Computed values

r2SCAN gives a two-dimensional (2D) nanosheet of HfZr$_2$S$_3$Se$_3$ (remark: doubtful) an ionization potential (IP) of 6.3 eV.
r2SCAN predicts that the (010) surface of PbCd3S4 (space group Cm) (6.3 Å film) has an ionization potential (IP) of 5.4 eV.
HSE06 predicts that the (11-20) surface of CsRhSe2 (space group P-3m1) (7.7 Å film) has an ionization potential (IP) of 3.6 eV.
r2SCAN predicts that a two-dimensional (2D) nanosheet of Mo$_3$S$_2$Se$_4$ (space group Cm) (2 ML) (remark: doubtful) has an ionization potential (IP) of 4.9 eV.